DFT results

At the r2SCAN level, SrMg in C2/m shows an enthalpy of formation of 0.0 eV atom⁻¹.

According to r²SCAN+rVV10, PmTmCl3 in C2/m has an enthalpy of formation of -2.2 eV atom⁻¹.

According to r²SCAN+U, RbSrMnO4 in P212121 has an enthalpy of formation of -2.2 eV atom⁻¹.

At the r2SCAN level, WPd12Al3 in P4/mmm shows an enthalpy of formation of -0.5 eV atom⁻¹.

At the r2SCAN level, NiRu5Ga6 in Immm shows an enthalpy of formation of -0.4 eV atom⁻¹.

At the r2SCAN level, CoPt2Al4 in R-3m shows an enthalpy of formation of -0.9 eV atom⁻¹.

At the r2SCAN level, PdAl7 in Cmcm shows an enthalpy of formation of -0.2 eV atom⁻¹.

According to r2SCAN, Na3H2I in Immm has an enthalpy of formation of -0.7 eV atom⁻¹.

At the r2SCAN level, TlIO4 in I41/a shows an enthalpy of formation of -0.4 eV atom⁻¹.

Experiment gives NaClO4 (Cmcm) a formation enthalpy of -385 kJ/mol. At the r2SCAN level, orthorhombic NaClO4 in Cmcm shows an enthalpy of formation of -0.7 eV atom⁻¹.

At the r2SCAN level, NaLi2HfF8 in I-4 shows an enthalpy of formation of -3.2 eV atom⁻¹.

According to r2SCAN, CaAgZnF6 in P42nm has an enthalpy of formation of -2.7 eV atom⁻¹.

At the r²SCAN+rVV10 level, Cs2Pd2RhS4 in Fmmm shows an enthalpy of formation of -0.8 eV atom⁻¹.

According to r2SCAN, SrCu2In3 in Cmcm has an enthalpy of formation of -0.3 eV atom⁻¹.

Experimentally, Ti3O5 (α) has a formation enthalpy of -2459.1 kJ/mol (single crystal, 298.15 K). At the r²SCAN+U level, trititanium pentoxide (Ti3O5) in P1 shows an enthalpy of formation of -3.2 eV atom⁻¹.

At the r2SCAN level, Na3LiNp2O6 in P-1 shows an enthalpy of formation of -2.7 eV atom⁻¹.

According to r2SCAN, TlMnHfS3 in Cmcm has an enthalpy of formation of -1.2 eV atom⁻¹.

According to r2SCAN, Cs2C3HO3N3·2H2O in Imm2 has an enthalpy of formation of -1.0 eV atom⁻¹.

At the r2SCAN level, SrMg2Au2Sn2 in R-3m shows an enthalpy of formation of -0.6 eV atom⁻¹.

According to r2SCAN, Fr2NaMnH6 in P-3m1 has an enthalpy of formation of -0.2 eV atom⁻¹.

According to r2SCAN, Ca2Au12Zn5 in R-3m has an enthalpy of formation of -0.4 eV atom⁻¹.

At the r2SCAN level, Sr3Ag2Fe2O5S2 in I4/mmm shows an enthalpy of formation of -1.9 eV atom⁻¹.

According to r²SCAN+rVV10, C9H9ClCuN5 in P-1 has an enthalpy of formation of 0.0 eV atom⁻¹.

According to r2SCAN, SrCu3Al2 in Cmcm has an enthalpy of formation of -0.3 eV atom⁻¹.

At the r²SCAN+U level, InCrF4 in C2/c shows an enthalpy of formation of -2.7 eV atom⁻¹.

At the r2SCAN level, Cs3NbF8 in P63mc shows an enthalpy of formation of -3.3 eV atom⁻¹.

According to r²SCAN+rVV10, Sr2AgBi in P4/mmm has an enthalpy of formation of -0.7 eV atom⁻¹.

At the r²SCAN+rVV10 level, CsLiCeBr6 in P-31c shows an enthalpy of formation of -1.8 eV atom⁻¹.

At the r2SCAN level, TiW2B2 in P4/mbm shows an enthalpy of formation of -0.6 eV atom⁻¹.

At the r2SCAN level, Sc6PSe2S3 in C2/m shows an enthalpy of formation of -2.0 eV atom⁻¹.

According to r²SCAN+rVV10, Tl4PoSe4 in C2/m has an enthalpy of formation of -0.4 eV atom⁻¹.

At the r2SCAN level, Na3CeRh2Se6 in C2/m shows an enthalpy of formation of -1.2 eV atom⁻¹.